Computed values

1. ScGeTaO6 (P42nm, #102), (100) face, d_slab = 9.3 Å: HSEsol computed minimum direct band gap 4.255 eV
2. HfSnPtS6 (P312, #149), 2D slab, 2-layer slab: r2SCAN+rVV10+SOC computed minimum direct band gap 1.782 eV